Computed values

Calculations on ε-HfH2 (I4/mmm) with PBEsol yield an elastic stiffness c33 of 184.1 GPa, an elastic stiffness c44 of 47.84 GPa, a Poisson's ratio (Hill) of 0.383, a polycrystalline longitudinal sound velocity of 4.217 km s⁻¹, a polycrystalline transverse sound velocity of 1.835 km s⁻¹ and an elastic-constant Debye temperature T_D of 302.8 K.